DFT results

- AlN(10-10) with all Al on-top sites singly occupied by NH2 and all N on-top sites by H, band of the bend of NH bonded to three Al (the 3rd highest in wavenumber of 4 such; one mode per cell) at the reacting site after the step N-H* + SiMe3(NMe2) → N-SiMe3* + HNMe2, 0.9 nm² per periodic cell: rev-vdW-DF2 (remark: not checked against measurements; the product may have lower forms) infrared band strength per cell for out-of-plane polarisation 2.7 km/mol
- amorphous SiO2 surface with 4.1 OH groups per nm², band of the Si-O stretch of O bonded to Hf and Si (mixed with the Si-O stretch of OH bonded to Si; motion of the slab's own bonds; one mode per cell) at the reacting site before the step O-H* + O-Hf(C5H5)(NMe2)2* → (O)2Hf(C5H5)(NMe2)* + HNMe2 (earlier: HfCp(NMe2)3 binds at O-H and loses NMe2 as HNMe2), 1.5 nm² per periodic cell: DFT-PBEsol (remark: not checked against measurements; one small patch, and a learned potential made the glass; rough, from few k-points) sum of the two in-plane components of the infrared intensity per cell 280 km/mol
- OH-covered monoclinic ZrO2(-111) (2.3 terminal OH nm⁻², 2.3 bridging OH nm⁻², 2.3 H2O nm⁻²), band of the torsion of OH2 bonded to Zr (3 modes per cell), 1.3 nm² per periodic cell: r2SCAN+rVV10 (remark: not checked against measurements) infrared band strength per cell for out-of-plane polarisation 37 km/mol
- otherwise H-covered Si(001)-2×1, band of the umbrella of SiH3 bonded to Ge (2 modes per cell) at the reacting site after the step Si2H6(g) → SiH3* + SiH3* (at neighbouring atoms of two dimers in one row (bare Ge and bare Ge)), 2.4 nm² cell: DFT-PBEsol (remark: not checked against measurements; the product may have lower forms) infrared band strength per cell for out-of-plane polarisation 190 km/mol